As measured, Ca (Fm-3m) has a density of 1.54 g/cm³ (given as relative density) and a cohesive energy of 42.1 kcal/mol, or 1.83 eV per atom (0 K). We ran r²SCAN on cubic calcium (P4132) and found that its density ρ is 1.51 g/cm³, its decomposition energy (negative if stable) is 38 meV per atom, its cohesive energy is 2.04 eV atom⁻¹ and its density of states at the Fermi energy is 1.03 per eV per atom.